Calculated properties

monoclinic ZrO2, O interstitial adjacent to Si replacing Zr, charge +1, spin 1/2, about C1 symmetry, nucleus: Zr with 8 O at 2.04 to 2.71 Å, 2.71 Å from the atom with the most spin / PBEsol on HSE06 geometries (remark: the isotropic part is numerically unsure by about 3 MHz; the isotropic part lacks core polarization) / isotropic hyperfine parameter a for zirconium-91 1.40 MHz
aqueous reaction with reactants H2O2 and GeF(OH)(SiH3)2 and products H2O and GeF(OH)(SiH3)(OSiH3), in pure water, 1 M undissociated molecules, continuum solvation only / PBE0-D3(BJ)/SMD//B3LYP-D4 (remark: checked against only a few measurements) / reaction free energy at 25 °C -433.5 kJ mol⁻¹
α-cristobalite SiO2(101) slab with F coverage 4.9 nm⁻² and 0.6 nm⁻² of additional HF, recoil ejection of H from the surface, T = 0 K, cell area A = 1.63 nm², E_recoil = 6.58 eV, outward and ⊥ surface, outermost H bound to 1 surface O, single trajectory / r²SCAN molecular dynamics / restoring force F acting on the recoiling H atom at 1.6 fs 5.50 eV/Å / restoring force F acting on the recoiling H atom at 3.65 fs 4.54 eV/Å / restoring force F acting on the recoiling H atom at 6.97 fs 1.37 eV/Å / restoring force F acting on the recoiling H atom at 11.71 fs 0.44 eV/Å / restoring force F acting on the recoiling H atom at 17.71 fs 0.10 eV/Å
V_O–2F complex near the a-HfO2/monolayer WS2 interface, d_int = 1.1 Å (in a-HfO2, from interface #1) / HSE06+D3(BJ) (remark: one site in one model; the defect moves or rebonds away from this site; a lower structure may be missing; not checked against measurements) / energy of the passivation reaction with F2 molecules as the atom reservoir, Fermi level at the mid-gap of monolayer WS2, exothermic < 0 -6.99 eV / passivation reaction energy (negative if exothermic) from 2 HF, releasing H2 (Fermi level at mid-gap of monolayer WS2) -1.18 eV
gaseous Hf(OEt), name: ethoxohafnium / G0W0@ωB97X-D3(BJ)//ωB97X-D3(BJ) (remark: not checked against measurements) / binding energy of occupied level 1 counted down from the HOMO, degenerate levels counted once 5.9 eV / binding energy of occupied level 2 counted down from the HOMO, degenerate levels counted once 6.4 eV / binding energy of occupied level 3 counted down from the HOMO, degenerate levels counted once 7.0 eV / binding energy of occupied level 4 counted down from the HOMO, degenerate levels counted once 11.1 eV / binding energy of occupied level 5 counted down from the HOMO, degenerate levels counted once 13.7 eV / binding energy of occupied level 6 counted down from the HOMO, degenerate levels counted once 14.7 eV
amorphous 1:2:1 indium-gallium-zinc oxide, O atom (bonded to 3 Ga at 1.86 to 1.89 Å), no defects, quench #5 / LAK on r²SCAN geometries (remark: such values missed their lab check; a learned potential made the glass) / C_Q (e²qQ/h) of ¹⁷O 5.28 MHz
hydroxylated alpha-Al2O3 (0001) surface with 15.3 bridging OH groups per square nanometre, reaction O-AlMe(OiPr)* + OH → O-Al(OH)(OiPr)* + Me (ligand's substitution by a radical; following O-H* + AlMe2(OiPr) → O-AlMe(OiPr)* + CH4; the grafted Al is bonded to one O and one OH of the surface), surface cell area 1.37 nm² / HSE06-D3(BJ)//r²SCAN+rVV10 (remark: not checked against measurements) / E_rxn (separated products vs. separated reactants) -1.93 eV / E_rxn with the gaseous product still adsorbed, relative to the separated reactants -2.24 eV / energy required to desorb the gaseous product 0.30 eV
hydroxylated monoclinic HfO2(001), with 7.6 bridging OH per nm², Hf atom (in Cl2HHfO; bonded to O and 2 Cl, and to 3 O of the surface) of the adsorbed product of the step O-HfCl3* + H2O → O-HfCl2(OH)* + HCl (earlier: HfCl4 binds at O-H and loses Cl as HCl), coverage 0.95 per nm² / r²SCAN+rVV10 (remark: the product may have lower forms) / r(Hf-O) 2.04 Å / smallest bond length d(Hf–Cl) 2.39 Å / maximum bond distance r_max(Hf–Cl) 2.43 Å / minimum adsorbate–substrate bond length d(Hf–O) 2.07 Å / Hf-O bond length to surface (max) 2.14 Å / vertical distance above the highest heavy atom of the adsorbate-free surface 1.0 Å
Mn at the Σ3 (111)[1-10] symmetric tilt grain boundary (coherent twin) in fcc Ir, substituting for Ir, 5.21 solute atoms per nm² / PBEsol / magnetic moment of the Mn impurity 2.40 Bohr magnetons
clean, distorted cubic TaN(100) surface, C atom (bonded to 3 H and N; C-N 1.45 Å) of intact adsorbed Sn(NMe2)4, at a coverage of 0.65/nm² / PBEsol ΔSCF on r²SCAN+rVV10 geometries (remark: not checked against measurements; the thin slab distorts; the surface is metastable, as it has a lower form; the slab is probably too thin, so it may be 0.4 eV off; at best metastable, as a reacted form is lower; the hole is probably overscreened in this small cell; a charge-transfer final state, so the main line may lie higher) / C 1s BE shift vs. C bonded to 3 H and N in Sn(NMe2)4(g) (WF of adsorbate-free surface added) -0.95 eV
reaction AlH(CH3)2* → Al(CH3)2* + H* on Al-terminated RuAl(100) precovered with 2.5 Me-amd per nm², 1.61 nm² cell, Me-amd: N,N'-dimethylacetamidinate / optB88-vdW//rev-vdW-DF2 (remark: the same calculation in rev-vdW-DF2 missed its lab check on clean surfaces' barriers) / E_a from the adsorbed reactant 0.93 eV / reverse activation energy relative to the separately adsorbed products 0.34 eV / apparent activation energy relative to the gas-phase reactant -0.86 eV
amorphous 1:3:2 indium-gallium-zinc oxide, O atom (bonded to 1 In and 2 Zn; 2.85 Å from the defect) at an O vacancy (charge 0; the missing O was bonded to 2 In, 1 Ga and 1 Zn; nearest metals In at 1.8 Å, Zn at 1.9 Å, In at 2.3 Å, Zn at 3.2 Å and Ga at 3.2 Å) / r²SCAN (remark: not checked against measurements; a learned potential made the glass; includes a lasting rearrangement of the glass; with the core hole its sign may differ) / initial-state O 1s binding energy relative to the average for oxygen in the defect-free film -0.38 eV / initial-state O 1s core-level shift (CLS) from the same atom's binding energy in the pristine structure -0.14 eV
zinc-blende SiGe, interstitial vanadium, an ordered alloy, charge +1, spin 2, about Td symmetry, nucleus: Ge with 4 Si at 2.40 to 2.46 Å and 1 V at 2.81 Å, 2.81 Å from the atom with the most spin, mean of 6 alike / HSE06 (remark: the ground state is unsure; a mean over unlike nuclei or directions; the isotropic part lacks core polarization) / isotropic ⁷³Ge hyperfine constant 1.04 MHz / anisotropic ⁷³Ge hyperfine coupling constant b (A∥ = a + 2b) -0.96 MHz
HfZrO4 (space group #7), Al replacing Zr adjacent to Al replacing Hf, polar orthorhombic phase, Hf and Zr in alternate (001) planes, charge -1, spin 1/2, about C1 symmetry, nucleus: Zr with 7 O at 2.01 to 2.40 Å, 2.4 Å from the atom with the most spin / DD-PBE0 on HSE06 geometries (remark: this charge is never the stable one; the isotropic part is numerically unsure by about 3 MHz; the isotropic part lacks core polarization) / isotropic hyperfine parameter a for zirconium-91 5.81 MHz
Ti5Si3 (space group #193), interstitial C, lowest-energy site, C coordinated by 6 Ti / r²SCAN / QTAIM atomic charge q(C) -1.95 e / C Bader volume 13.3 Å^3
reaction Ni(iPr-amd)2* + H* → Ni(iPr-amd)* + HiPr-amd* on Al-terminated Ni2Al3(10-11), HiPr-amd: N,N'-diisopropylacetamidine, iPr-amd: N,N'-diisopropylacetamidinate / rev-vdW-DF2 (remark: the barrier may be far too high, as the path may not begin at the reactant's lowest pose) / breaking Ni-N bond distance at the TS 2.94 Å / N-H bond length in the transition state (forming bond) 1.52 Å / TS imaginary mode frequency with a frozen slab (absolute value) 884 cm⁻¹ / net Bader charge of the adsorbate at the transition state -3.11 e / ΔE_ZPE‡ for the forward reaction -0.06 eV
the reaction Ni(CO)4* → Ni(CO)3* + CO* on Si-terminated NiSi2(111) precovered with 5.2 CO per nm², 1.15 nm² cell / RPBE//rev-vdW-DF2 (remark: the surface itself rearranges) / change in transition-state energy from the clean surface, with both energies relative to the gas 0.50 eV
WO2Cl2(g) + 10 SiH3Cl(g) → WSi2(s) + 6 SiCl2(g) + 2 SiO(g) + 15 H2(g) / CCSD(T) with measured sublimation enthalpies and rev-vdW-DF2's formation energy of the solid / reaction enthalpy ΔH at T = 298 K 8.75 eV
Rh(Me-amd)(CO)2 adsorbed on Rh(111) precovered with 5.1 C2H5 per nm², 1.57 nm² cell, Me-amd: N,N'-dimethylacetamidinate / RPBE//rev-vdW-DF2 (remark: the same calculation in rev-vdW-DF2 missed its lab check on clean surfaces; a ligand is bound by another atom than usual) / adsorption energy, with more negative values meaning stronger binding 1.78 eV / change in E_ads with respect to the pristine surface (positive = less strongly bound) 2.75 eV
MgAl2O4 spinel, Bi replacing Al / r²SCAN with HSE06 band edges / no-phonon line energy for electron trapping by the defect in charge state +1 4.48 eV / d_FC (electron capture, initial charge state +1) 1.09 eV / mean phonon energy ħω for electron capture at q = +1 81 meV / lower bound on the HR factor for electron capture at charge +1 13.4 / classical electron capture barrier ΔE_b (initial charge +1) 2.63 eV / FWHM at 300 K of the luminescence from electron capture by a centre of charge +1 0.73 eV
amorphous In-Zn oxide (In:Zn = 5:1), In atom (bonded to 5 O at 2.11 to 2.17 Å), defect-free, quenched sample 7 / LAK on r²SCAN geometries (remark: such values missed their lab check, which had only other elements; a learned potential made the glass) / nuclear quadrupole interaction constant C_Q(¹¹⁵In) 187 MHz
Hf(CH2)(CH3)Cp2 adsorbed on Si-terminated HfSi(210) (axes b < c < a) / rev-vdW-DF2 / shortest Hf–Si bond length between adsorbate and surface 2.83 Å / minimum Hf-Hf bond length between adsorbate and surface 3.71 Å / shortest C–Si bond length between adsorbate and surface 1.92 Å / shortest C–Hf bond length between adsorbate and surface 2.45 Å / shortest H–Hf bond length between adsorbate and surface 2.19 Å / maximum Hf-C bond length within the adsorbate 2.57 Å
beta-Ga2O3 (space group C2/m), Sr on Ga's site, on the Ga site with 6 O neighbours at a mean 2.00 Å, net spin 1 μB at charge +2 and 2 μB at charge +1 / HISS (remark: the same atoms are lower as another defect; the spin is unsure; may be a broken-symmetry spin state; the host also self-traps holes; such values missed their lab check) / vertical absorption energy for exciting a valence band electron to the defect at charge +2 2.14 eV
reaction SiH3-H + HF2⁻ in water with NH4⁺, breaking the Si-H bond, 3 additional explicit water molecules, 1 M preassociated etchant, associative pathway / ωB97M-V/SMD//B3LYP-D4 (remark: this method missed its lab check) / ΔE_el(separated reactants → reactant complex) -14.4 kJ mol⁻¹ / electronic energy of the first transition structure (Si–F formation accompanied by 2 H transfers) measured from the reactants at infinite separation 28.5 kJ mol⁻¹ / electronic energy of the intermediate (IM, adduct) relative to the separated-reactant asymptote 18.2 kJ mol⁻¹ / electronic energy of the second transition state (Si–H bond breaking with hydrogen transfer) with respect to the isolated reactants 30.6 kJ mol⁻¹ / electronic energy of the product complex relative to the isolated reactants -91.2 kJ mol⁻¹